Simulation summary

Q: What does r2SCAN+rVV10 give for BaNiO2 [Cmcm]?
A: The modulus of rigidity is 35 GPa and the elastic modulus is 93 GPa.